Computed values

[hybrid DFT (HSE06)] Si3≡Si• dangling bond near the Al2O3/Si(001) interface, 0.9 Å into the Si from interface 1, the upper (001) face of Si against Al2O3, Fermi level at the VBM of Si, against H2 molecules (remark: one site in one model; not checked against measurements): E^f (q = +1), H-passivated site as reference = 0.84 eV, E^f (q = 0), H-passivated site as reference = 0.89 eV, E^f (q = -1), H-passivated site as reference = 1.48 eV
[r2SCAN ΔSCF on r2SCAN+rVV10 geometries] bare (010) surface of NiSi (space group Pnma, b < a and b < c), surface Ni atom (bonded to 4 Si, and to Cl of the adsorbate; 0.1 Å above the adsorbate-free surface's top heavy atom) beside reacted PCl3 (split into Cl2P (on Ni and Si) and Cl (on Si)), at a coverage of 0.89/nm² (remark: its lab check passed, but had no case like this; the thin slab distorts; the surface is metastable, as it has a lower form; its calibration, in a metal, may not carry over; other products may be lower): Ni 2p3/2 core-level binding energy relative to E_F (calibrated against one experimental peak) = 852.85 eV
[DFT (r2SCAN)] InGaZnO4 (amorphous, quench rate = 270 K/ps), O atom (neighbours Zn at 2.00 Å (which has 4 O), In at 2.10 Å (6 O), In at 2.22 Å (6 O), In at 2.22 Å (6 O)), quenched, defect-free, sample ID 6 (remark: not checked against measurements; a learned potential made the glass): initial-state O 1s core-level shift (CLS) from the mean O binding energy in the defect-free film = -0.17 eV
[DFT (PBEsol)] wurtzite Al0.75Sc0.25N containing 16.7 at.% lanthanum relative to total cations, (0001) film, -2% epitaxial strain, one Al28Sc12La8N48 SQS supercell (remark: the same calculation in r2SCAN+rVV10 missed its lab check): electromechanical coupling coefficient k_t² = 6.8 %
[r2SCAN ΔSCF on r2SCAN+rVV10 geometries] adsorbate-free Ru(0001), surface Ru atom (bonded to 9 Ru, and to C of the adsorbate; level with the adsorbate-free surface's top heavy atom) beside intact adsorbed HfCp2Me2, at a coverage of 0.99/nm² (remark: its lab check passed, but had no case like this; at best metastable, as a reacted form is lower): Ru 3d5/2 core-level binding energy relative to E_F (calibrated against one experimental peak) = 279.71 eV, E_B(Ru 3d5/2) − E_B(substrate Ru 3d5/2) = -0.29 eV, initial-state contribution to the substrate-referenced ruthenium 3d5/2 binding-energy shift = -0.26 eV, Ru 3d5/2 final-state shift vs. the substrate line = -0.03 eV
[ωB97M-V without VV10//ωB97X-D3(BJ)] gaseous TiF(NH3), name: amminefluorotitanium (remark: a ground state's spin is unsure): molecular dipole moment = 7.51 D
[rev-vdW-DF2] α-cristobalite SiO2(101) with a single-silanol density of 4.9 nm⁻², band of the symmetric In-C stretch of CH3 bonded to In (one mode per cell) at the reacting site after the step O-H* + InMe3 → O-InMe2* + CH4, computational cell 1.6 nm² in area (remark: not checked against measurements; the product may have lower forms): per-cell infrared absorption intensity for light polarized normal to the surface = 3.9 km/mol
[r2SCAN on r2SCAN+rVV10 geometries] adsorbate-free Cu(111), Cl atom (bonded to 3 Cu of the surface) of the adsorbed product of the step MoCl5 → MoCl4* + Cl*, at a coverage of 1.14/nm² (remark: the product may have lower forms): Bader atomic charge q(Cl) in the electronic ground state = -0.52 e, QTAIM charge of Cl in the presence of the core hole, including the hole's charge = -0.01 e, Bader electrons gained by the adsorbate upon core-hole creation (overestimates the charge transfer) = 0.60
[r2SCAN + Boltzmann transport with a constant relaxation time] rock-salt TiC, r2SCAN lattice parameters and atomic positions (remark: this method missed its lab check on Hall coefficients for a constant mean free path; the mean Hall coefficient's sign depends on the scattering that is assumed): low-field Hall coefficient R_0 at T = 295 K = -0.921 ×10⁻¹⁰ m³/C
[PBEsol + Landauer transport] Ti_Al substitution at the Σ3 (112)[1-10] STGB in CsCl-type NiAl, 4.98 solute atoms/nm² (remark: the same calculation in r2SCAN missed its lab check on pure metals' clean boundaries; may not be converged): segregation-induced change in GB specific resistance = 0.505 fΩ m², specific resistance = 0.786 fΩ m², ⟨R⟩, average electron reflection probability = 45.2 %, Landauer conductance per unit area = 0.5756 ×10¹⁵ S/m²
[ωB97X-D3(BJ)] gaseous SnF2⁺, doublet, cation of: tin difluoride: distance from the tin centre to a ligand fluorine atom = 1.871 Å, ∠F–Sn–F = 117 deg
[r2SCAN-D4//ωB97X-D3(BJ)] gaseous AlCl3(PMe3), name: trichloro(trimethylphosphine)aluminium (remark: not checked against measurements; the ion is at best metastable): anion vertical detachment energy (anion consists of loosely bound fragments) = 2.91 eV
[r2SCAN-D4//ωB97X-D3(BJ)] P(CF3) + H⁺ + 2e⁻ channel in the electron ionization of gas-phase PH(CF3) (remark: not checked against measurements): thermochemical threshold at 0 K = 16.86 eV
[DFT (r2SCAN)] wurtzite AlN containing 33.3 at.% gadolinium relative to total cations, unstressed, one Al32Gd16N48 SQS, uniform polarity inversion across the flat-layer hexagonal state: ferroelectric polarization P_s along c, half of the total reversal 2P_s = 108.0 μC cm⁻²
[PBEsol ΔSCF on r2SCAN geometries] m-HfO2, nitrogen–nitrogen defect pair (N_i–N_i), charge -2, on the O site with 3 Hf at 2.04 to 2.14 Å, atom: O with 4 Hf at 2.10 to 2.57 Å, 2 N at 2.31 to 2.65 Å and 3 O at 2.39 to 2.56 Å, part of the defect (remark: such values missed their lab check): ΔE_B(O 1s) relative to the perfect-crystal O site average = -1.33 eV
[optB88-vdW//rev-vdW-DF2] SiBr3Cl adsorbed on Si-terminated tetragonal MoSi2(112) (remark: the same calculation in rev-vdW-DF2 missed its lab check): adsorption energy E_ads (negative = bound) = -0.64 eV, reaction energy of formation from gaseous HCl, SiH4, HBr and H2 = -3.76 eV
[rev-vdW-DF2] S-site W in free-standing 2H-MoS2 single layer (remark: such values missed their lab check): (0/-) charge transition level above the VBM = 1.72 eV, (0/-) charge transition level below the CBM = 0.01 eV, defect level ε(0/-1) with respect to the vacuum level = -4.44 eV
[B2GP-PLYP-D3(BJ)//ωB97X-D3(BJ)] gaseous Ir(acac)(CO)2, name: (acetylacetonato)dicarbonyliridium (remark: not checked against measurements): vertical ionization energy = 8.48 eV, adiabatic ionisation potential (AIP) = 8.32 eV, electron affinity (vertical) = 0.16 eV, EA_ad = 0.51 eV, E(neutral) − E(anion) at the anion's equilibrium geometry = 0.69 eV
[rev-vdW-DF2 with HSE06 band edges] α-GaN, interstitial molybdenum atom (Mo_i), Δμ_i = 0 for all elements, relative to the elemental phases (remark: a lower state may be missing; not checked against measurements): formation energy with the Fermi level at midgap = 7.50 eV, equilibrium charge state for a mid-gap Fermi level = 2 e
[r2SCAN+rVV10] single Rh atom on unsupported graphene with a six-carbon pore, one hexagon in size, whose 6 pore-edge atoms are substituted by O, TS for passing through the sheet: absolute out-of-plane displacement from the sheet mid-plane = 1.70 Å, net atomic charge of Rh from Bader analysis = 0.26 e, Hirshfeld moment on Rh = 1.17 μB, net magnetic moment (spin) = 1 μB, shortest Rh–O interatomic distance = 2.35 Å, shortest Rh–C interatomic distance = 2.64 Å
[rev-vdW-DF2//r2SCAN+rVV10] H2O on the bare In0.5Ga0.5As(110) surface, undissociated, 0.69 molecules/nm² (remark: the same calculation in r2SCAN+rVV10 missed its lab check; the alloy is an ordered stand-in): adsorption energy (negative if bound) = -0.75 eV
[PBEsol + Boltzmann transport with a constant mean free path] hexagonal Be5 Hf1 (P6/mmm), r2SCAN lattice parameters and atomic positions (remark: not checked against measurements): [ρ(B) − ρ(0)]/ρ(0) (orbital, B ⊥ J, mean of three axes, Bλ = 100 T nm) = 1.7 %, [ρ(B) − ρ(0)]/ρ(0) (orbital, B ⊥ J, mean of three axes, Bλ = 1000 T nm) = 70 %, relative resistivity change from orbital motion in a longitudinal magnetic field, averaged over three axes at Bℓ = 100 T nm = 0.44 %, relative resistivity change from orbital motion in a longitudinal magnetic field, averaged over three axes at Bℓ = 1000 T nm = 6.1 %
[harmonic transition-state theory on r2SCAN+rVV10//rev-vdW-DF2] reaction CNH2* → NH2* + C* on Si-terminated C54-TiSi2(111) (remark: the same calculation in rev-vdW-DF2 missed its lab check on barriers): log10 of the rate constant of the forward reaction in s⁻¹ at 200 °C = 7.6, log10 of the rate constant of the forward reaction in s⁻¹ at 300 °C = 8.5, log10 of the rate constant of the forward reaction in s⁻¹ at 400 °C = 9.3
[r2SCAN + Boltzmann transport with a constant relaxation time] hexagonal Ag2 K1 (P63/mmc), r2SCAN lattice parameters and atomic positions (remark: this method missed its lab check on Hall coefficients for a constant mean free path): low-field ordinary Hall constant at 295 K for a field applied along the a direction (positive if hole-like) = -1.43 ×10⁻¹⁰ m³/C, ordinary Hall coefficient R_0 in the low-field limit (T = 295 K, H ∥ c, negative for electrons) = -2.71 ×10⁻¹⁰ m³/C, directional mean of the ordinary Hall coefficient for ω_cτ ≪ 1 at 295 K (R_H < 0 for electrons) = -1.85 ×10⁻¹⁰ m³/C